Mg3(BO3)2 (space group Pnnm), holes; HSE06+SOC; thermoelectric power (TEP) at 900 K with doping of 1e+18 per cubic centimetre: 878 μV/K; thermoelectric power (TEP) at 900 K with doping of 1e+19 per cubic centimetre: 680 μV/K; thermoelectric power (TEP) at 900 K with doping of 1e+20 per cubic centimetre: 481 μV/K; thermoelectric power (TEP) at 900 K with doping of 1e+21 per cubic centimetre: 284 μV/K
Ag3TaSe2S2 (space group Cmm2), electrons as charge carriers; r²SCAN+SOC; thermoelectric power (TEP) at 900 K with doping of 1e+18 per cubic centimetre: -742 μV/K; thermoelectric power (TEP) at 900 K with doping of 1e+19 per cubic centimetre: -543 μV/K; thermoelectric power (TEP) at 900 K with doping of 1e+20 per cubic centimetre: -345 μV/K; thermoelectric power (TEP) at 900 K with doping of 1e+21 per cubic centimetre: -147 μV/K
NZP-type calcium titanium phosphate, p-type carriers; r²SCAN+SOC (remark: The holes are so heavy that they may hop rather than move in bands, which the calculation assumes); thermoelectric power (TEP) at 900 K with doping of 1e+18 per cubic centimetre: 844 μV/K; thermoelectric power (TEP) at 900 K with doping of 1e+19 per cubic centimetre: 645 μV/K; thermoelectric power (TEP) at 900 K with doping of 1e+20 per cubic centimetre: 447 μV/K; thermoelectric power (TEP) at 900 K with doping of 1e+21 per cubic centimetre: 246 μV/K
PdAg2S (space group Cmcm), electrons; r²SCAN+SOC (remark: The undoped crystal's own electrons and holes change the coefficient by 10 μV/K or more up to 10²¹ per cm³ at 300 K, up to 10²¹ at 600 K and up to 10²¹ at 900 K, and the second set's often at heavier doping and lower temperature too. Those values hang on the overlap, and on giving electrons and holes the same relaxation time. r2SCAN can close a real gap. HSE06 gives these bands no gap); thermoelectric power (TEP) at 900 K with doping of 1e+18 per cubic centimetre: -7 μV/K; thermoelectric power (TEP) at 900 K with doping of 1e+19 per cubic centimetre: -7 μV/K; thermoelectric power (TEP) at 900 K with doping of 1e+20 per cubic centimetre: -8 μV/K; thermoelectric power (TEP) at 900 K with doping of 1e+21 per cubic centimetre: -23 μV/K
CsNa2Be6(BO3)5 (space group C2), p-type carriers; r²SCAN+SOC (remark: The holes are so heavy that they may hop rather than move in bands, which the calculation assumes); thermoelectric power (TEP) at 900 K with doping of 1e+18 per cubic centimetre: 835 μV/K; thermoelectric power (TEP) at 900 K with doping of 1e+19 per cubic centimetre: 637 μV/K; thermoelectric power (TEP) at 900 K with doping of 1e+20 per cubic centimetre: 438 μV/K; thermoelectric power (TEP) at 900 K with doping of 1e+21 per cubic centimetre: 240 μV/K
CuGaTeS (space group Cc), electrons as charge carriers; HSE06+SOC; thermoelectric power (TEP) at 900 K with doping of 1e+18 per cubic centimetre: -441 μV/K; thermoelectric power (TEP) at 900 K with doping of 1e+19 per cubic centimetre: -259 μV/K; thermoelectric power (TEP) at 900 K with doping of 1e+20 per cubic centimetre: -155 μV/K
KNaTeO3·3H2O (space group P31c), p-type carriers; HSE06+SOC; thermoelectric power (TEP) at 900 K with doping of 1e+18 per cubic centimetre: 798 μV/K; thermoelectric power (TEP) at 900 K with doping of 1e+19 per cubic centimetre: 599 μV/K; thermoelectric power (TEP) at 900 K with doping of 1e+20 per cubic centimetre: 400 μV/K; thermoelectric power (TEP) at 900 K with doping of 1e+21 per cubic centimetre: 196 μV/K
lanthanum bismuth oxide (La3BiO7) (space group Cmcm), p-type carriers; HSE06+SOC; thermoelectric power (TEP) at 900 K with doping of 1e+18 per cubic centimetre: 764 μV/K; thermoelectric power (TEP) at 900 K with doping of 1e+19 per cubic centimetre: 566 μV/K; thermoelectric power (TEP) at 900 K with doping of 1e+20 per cubic centimetre: 369 μV/K; thermoelectric power (TEP) at 900 K with doping of 1e+21 per cubic centimetre: 179 μV/K
potassium hydrogen selenite (KHSeO3) (space group P-1), electrons as charge carriers; HSE06+SOC; thermoelectric power (TEP) at 900 K with doping of 1e+18 per cubic centimetre: -748 μV/K; thermoelectric power (TEP) at 900 K with doping of 1e+19 per cubic centimetre: -549 μV/K; thermoelectric power (TEP) at 900 K with doping of 1e+20 per cubic centimetre: -352 μV/K; thermoelectric power (TEP) at 900 K with doping of 1e+21 per cubic centimetre: -165 μV/K
GeSb2Te4 (space group R3m), electrons; r²SCAN+SOC (remark: The undoped crystal's own electrons and holes change the coefficient by 10 μV/K or more up to 10¹⁹ per cm³ at 300 K, up to 10²⁰ at 600 K and up to 10²⁰ at 900 K, and the second set's often at heavier doping and lower temperature too. Those values, of which some even have their sign reversed, hang on the overlap, and on giving electrons and holes the same relaxation time. r2SCAN can close a real gap. HSE06 gives these bands no gap); thermoelectric power (TEP) at 900 K with doping of 1e+18 per cubic centimetre: 21 μV/K; thermoelectric power (TEP) at 900 K with doping of 1e+19 per cubic centimetre: 14 μV/K; thermoelectric power (TEP) at 900 K with doping of 1e+20 per cubic centimetre: -59 μV/K; thermoelectric power (TEP) at 900 K with doping of 1e+21 per cubic centimetre: -123 μV/K
Mg3Ta2O8 (space group C2/c), holes; HSE06+SOC; thermoelectric power (TEP) at 900 K with doping of 1e+18 per cubic centimetre: 840 μV/K; thermoelectric power (TEP) at 900 K with doping of 1e+19 per cubic centimetre: 641 μV/K; thermoelectric power (TEP) at 900 K with doping of 1e+20 per cubic centimetre: 443 μV/K; thermoelectric power (TEP) at 900 K with doping of 1e+21 per cubic centimetre: 245 μV/K
YB2C2 (space group P4/mbm), p-type carriers; HSE06+SOC; thermoelectric power (TEP) at 900 K with doping of 1e+18 per cubic centimetre: -12 μV/K; thermoelectric power (TEP) at 900 K with doping of 1e+19 per cubic centimetre: -12 μV/K; thermoelectric power (TEP) at 900 K with doping of 1e+20 per cubic centimetre: -12 μV/K; thermoelectric power (TEP) at 900 K with doping of 1e+21 per cubic centimetre: -13 μV/K
rock-salt strontium telluride (space group Fm-3m), p-type carriers; HSE06+SOC; thermoelectric power (TEP) at 900 K with doping of 1e+18 per cubic centimetre: 606 μV/K; thermoelectric power (TEP) at 900 K with doping of 1e+19 per cubic centimetre: 408 μV/K; thermoelectric power (TEP) at 900 K with doping of 1e+20 per cubic centimetre: 219 μV/K; thermoelectric power (TEP) at 900 K with doping of 1e+21 per cubic centimetre: 81 μV/K
hafnium tin oxide (HfSnO3) (space group R-3), electrons as charge carriers; HSE06+SOC; thermoelectric power (TEP) at 900 K with doping of 1e+18 per cubic centimetre: -760 μV/K; thermoelectric power (TEP) at 900 K with doping of 1e+19 per cubic centimetre: -561 μV/K; thermoelectric power (TEP) at 900 K with doping of 1e+20 per cubic centimetre: -363 μV/K; thermoelectric power (TEP) at 900 K with doping of 1e+21 per cubic centimetre: -164 μV/K
BaTaO2N (space group P4/mmm), holes; r²SCAN+SOC (remark: The undoped crystal's own electrons and holes change the coefficient by 10 μV/K or more up to 10¹⁹ per cm³ at 900 K, and the second set's often at heavier doping and lower temperature too. Those values hang on the gap, and on giving electrons and holes the same relaxation time. r2SCAN usually makes a gap too narrow. HSE06 gives these bands a gap of 1.43 eV); thermoelectric power (TEP) at 900 K with doping of 1e+18 per cubic centimetre: 174 μV/K; thermoelectric power (TEP) at 900 K with doping of 1e+19 per cubic centimetre: 475 μV/K; thermoelectric power (TEP) at 900 K with doping of 1e+20 per cubic centimetre: 323 μV/K; thermoelectric power (TEP) at 900 K with doping of 1e+21 per cubic centimetre: 184 μV/K
tantalum cobalt germanide (TaCoGe) (space group Pnma), p-type carriers; r²SCAN+SOC (remark: The undoped crystal's own electrons and holes change the coefficient by 10 μV/K or more up to 10²¹ per cm³ at 300 K, up to 10²¹ at 600 K and up to 10²¹ at 900 K, and the second set's often at heavier doping and lower temperature too. Those values, of which some even have their sign reversed, hang on the overlap, and on giving electrons and holes the same relaxation time. HSE06 gives these bands no gap); thermoelectric power (TEP) at 900 K with doping of 1e+18 per cubic centimetre: -13 μV/K; thermoelectric power (TEP) at 900 K with doping of 1e+19 per cubic centimetre: -13 μV/K; thermoelectric power (TEP) at 900 K with doping of 1e+20 per cubic centimetre: -11 μV/K; thermoelectric power (TEP) at 900 K with doping of 1e+21 per cubic centimetre: 9 μV/K
Ag2ZnSnTe4 (space group I-4), electrons; r²SCAN+SOC (remark: The undoped crystal's own electrons and holes change the coefficient by 10 μV/K or more up to 10¹⁸ per cm³ at 600 K and up to 10¹⁹ at 900 K, and the second set's often at heavier doping and lower temperature too. Those values hang on the gap, and on giving electrons and holes the same relaxation time. r2SCAN usually makes a gap too narrow. HSE06 gives these bands a gap of 0.69 eV); thermoelectric power (TEP) at 900 K with doping of 1e+18 per cubic centimetre: -100 μV/K; thermoelectric power (TEP) at 900 K with doping of 1e+19 per cubic centimetre: -231 μV/K; thermoelectric power (TEP) at 900 K with doping of 1e+20 per cubic centimetre: -172 μV/K; thermoelectric power (TEP) at 900 K with doping of 1e+21 per cubic centimetre: -71 μV/K
Zr2ON2 (space group P1), electrons as charge carriers; r²SCAN+SOC; thermoelectric power (TEP) at 900 K with doping of 1e+18 per cubic centimetre: -584 μV/K; thermoelectric power (TEP) at 900 K with doping of 1e+19 per cubic centimetre: -387 μV/K; thermoelectric power (TEP) at 900 K with doping of 1e+20 per cubic centimetre: -198 μV/K; thermoelectric power (TEP) at 900 K with doping of 1e+21 per cubic centimetre: -49 μV/K
C-type thulium disilicate, p-type carriers; r²SCAN+SOC; thermoelectric power (TEP) at 900 K with doping of 1e+18 per cubic centimetre: 848 μV/K; thermoelectric power (TEP) at 900 K with doping of 1e+19 per cubic centimetre: 650 μV/K; thermoelectric power (TEP) at 900 K with doping of 1e+20 per cubic centimetre: 452 μV/K; thermoelectric power (TEP) at 900 K with doping of 1e+21 per cubic centimetre: 257 μV/K
Tl3VO4 (space group Imm2), electrons; HSE06+SOC; thermoelectric power (TEP) at 900 K with doping of 1e+18 per cubic centimetre: -763 μV/K; thermoelectric power (TEP) at 900 K with doping of 1e+19 per cubic centimetre: -565 μV/K; thermoelectric power (TEP) at 900 K with doping of 1e+20 per cubic centimetre: -367 μV/K; thermoelectric power (TEP) at 900 K with doping of 1e+21 per cubic centimetre: -175 μV/K
half-Heusler LuNiSb, p-type carriers; r²SCAN+SOC (remark: The undoped crystal's own electrons and holes change the coefficient by 10 μV/K or more up to 10¹⁸ per cm³ at 300 K, up to 10¹⁹ at 600 K and up to 10²⁰ at 900 K, and the second set's often at heavier doping and lower temperature too. Those values hang on the gap, and on giving electrons and holes the same relaxation time. HSE06 gives these bands a gap of 0.31 eV); thermoelectric power (TEP) at 900 K with doping of 1e+18 per cubic centimetre: 39 μV/K; thermoelectric power (TEP) at 900 K with doping of 1e+19 per cubic centimetre: 76 μV/K; thermoelectric power (TEP) at 900 K with doping of 1e+20 per cubic centimetre: 194 μV/K; thermoelectric power (TEP) at 900 K with doping of 1e+21 per cubic centimetre: 84 μV/K
alpha-CaAlF5 (space group C2/c), holes; HSE06+SOC (remark: The holes are so heavy that they may hop rather than move in bands, which the calculation assumes); thermoelectric power (TEP) at 900 K with doping of 1e+18 per cubic centimetre: 881 μV/K; thermoelectric power (TEP) at 900 K with doping of 1e+19 per cubic centimetre: 683 μV/K; thermoelectric power (TEP) at 900 K with doping of 1e+20 per cubic centimetre: 484 μV/K; thermoelectric power (TEP) at 900 K with doping of 1e+21 per cubic centimetre: 287 μV/K
NaPdPS4 (space group I4/mcm), electrons as charge carriers; r²SCAN+SOC; thermoelectric power (TEP) at 900 K with doping of 1e+18 per cubic centimetre: -692 μV/K; thermoelectric power (TEP) at 900 K with doping of 1e+19 per cubic centimetre: -496 μV/K; thermoelectric power (TEP) at 900 K with doping of 1e+20 per cubic centimetre: -300 μV/K; thermoelectric power (TEP) at 900 K with doping of 1e+21 per cubic centimetre: -119 μV/K
Li2PtH2 (space group Immm), electrons; HSE06+SOC; thermoelectric power (TEP) at 900 K with doping of 1e+18 per cubic centimetre: 15 μV/K; thermoelectric power (TEP) at 900 K with doping of 1e+19 per cubic centimetre: 15 μV/K; thermoelectric power (TEP) at 900 K with doping of 1e+20 per cubic centimetre: 15 μV/K; thermoelectric power (TEP) at 900 K with doping of 1e+21 per cubic centimetre: 13 μV/K